Calculated properties

| Formula | Functional | Remark | Result |
|---|---|---|---|
| Ti₃Ge(110) deposited on calcium(111) | r2SCAN+rVV10 | - | work of separation 1.73 J/m²; minimum interfacial distance 2.96 Å; work function of Ti₃Ge minus that of Ca 0.59 eV |
| germanium monosulfide (100) deposited on Ba₂ZnAs₂(010) | r2SCAN+rVV10 | - | work of separation 0.63 J/m²; minimum interfacial distance 2.61 Å; interface dipole 1.40 eV |
| lead(111)/magnesium fluoride (100) (rutile structure) interface | r2SCAN+rVV10 | this method failed a lab check: a work of adhesion's change between two substrates | work of separation 0.23 J/m²; work of adhesion (lesser of the work of separation and twice the metal surface energy) 0.23 J/m²; wetting angle 121 degrees |
| iron(110)/calcium zirconate (001) (orthorhombic perovskite structure) interface | r2SCAN+rVV10 | this method failed a lab check: a work of adhesion's change between two substrates | work of separation 1.73 J/m²; work of adhesion (lesser of the work of separation and twice the metal surface energy) 1.73 J/m²; wetting angle 113 degrees |
| Al(111) on TaSi2(10−11) (C40 structure) | r2SCAN+rVV10 | - | work of separation 2.52 J/m²; work of adhesion (lesser of the work of separation and twice the metal surface energy) 2.06 J/m²; wetting angle 0 degrees; interface spacing 1.73 Å |
| zirconium disulfide (0001) deposited on selenium(101̄0) | r2SCAN+rVV10 | - | work of separation 0.25 J/m²; minimum interfacial distance 3.37 Å; interface dipole 0.18 eV |
| dihafnium sulfide (0001) deposited on yttrium oxide (110) | r2SCAN+rVV10 | this method failed a lab check: work of separation | work of separation 1.76 J/m² |
| P21/c MoO2(10-1) on Fm-3m PbSe(110) | r2SCAN+rVV10 | this method failed a lab check: work of separation | work of separation 0.60 J/m² |
| FeNi(101) deposited on iron carbide (010) | r2SCAN+rVV10 | - | work of separation 4.60 J/m²; minimum interfacial distance 2.36 Å; work function of FeNi minus that of Fe₃C 0.41 eV |
| R-3m PtCoO2(01-12) on I4/mmm Sr2ZnN2(110) | r2SCAN+rVV10 | this method failed a lab check: work of separation | work of separation 1.58 J/m² |
| FeNi₃(110) deposited on boron suboxide (011̄2) | r2SCAN+rVV10 | this method failed a lab check: work of separation | work of separation 3.37 J/m² |
| Fm-3m LaH2(111) on R-3m KTbS2(0001) | r2SCAN+rVV10 | this method failed a lab check: work of separation | work of separation 0.25 J/m² |
| Re(0001) on Mg2SiO4(100) (olivine structure) | r2SCAN+rVV10 | this method failed a lab check: a work of adhesion's change between two substrates | work of separation 1.14 J/m²; work of adhesion (lesser of the work of separation and twice the metal surface energy) 1.14 J/m²; wetting angle 130 degrees |
| potassium arsenide (0001) deposited on SnSb₂Te₄(0001) | r2SCAN+rVV10 | - | work of separation 0.45 J/m²; minimum interfacial distance 3.40 Å; interface dipole -2.14 eV |
| rubidium auride (110) deposited on rhombohedral indium monoselenide (0001) | r2SCAN+rVV10 | - | work of separation 0.30 J/m²; minimum interfacial distance 3.15 Å; interface dipole -0.82 eV |
| NbIr(101) deposited on CaMgC₂O₆(101̄1) | r2SCAN+rVV10 | this method failed a lab check: work of separation | work of separation 0.83 J/m² |
| BaSiN₂(010) deposited on aluminum antimonide (110) | r2SCAN+rVV10 | - | work of separation 0.40 J/m²; minimum interfacial distance 3.60 Å; interface dipole -2.52 eV |
| titanium nitride (100) deposited on nickel disilicide (110) | r2SCAN+rVV10 | - | work of separation 1.50 J/m²; minimum interfacial distance 2.72 Å; work function of TiN minus that of NiSi₂ -1.83 eV |
| nickel germanide (101) deposited on tetragonal germanium dioxide (110) | r2SCAN+rVV10 | this method failed a lab check: work of separation | work of separation 1.40 J/m² |
| cubic strontium zirconate (110) deposited on aluminum arsenide (110) | r2SCAN+rVV10 | - | work of separation 1.97 J/m²; minimum interfacial distance 1.77 Å; interface dipole -1.35 eV |
| copper aluminum ditelluride (110) deposited on lanthanum hafnate (110) | r2SCAN+rVV10 | - | work of separation 0.65 J/m²; minimum interfacial distance 1.73 Å; interface dipole 1.25 eV |
| indium(101)/Ta-terminated tantalum nitride (101̄1) (tungsten carbide structure) interface | r2SCAN+rVV10 | - | work of separation 2.68 J/m²; work of adhesion (lesser of the work of separation and twice the metal surface energy) 1.03 J/m²; wetting angle 0 degrees; interface spacing 2.47 Å |
| TmMg(100) deposited on titanium trialuminide (001) | r2SCAN+rVV10 | - | work of separation 2.76 J/m²; minimum interfacial distance 2.98 Å; work function of TmMg minus that of TiAl₃ -1.11 eV |
| P63/mmc La(0001) on P63/mmc VP(10-10) | r2SCAN+rVV10 | - | work of separation 2.78 J/m²; minimum interfacial distance 2.85 Å; work function of La minus that of VP -1.46 eV |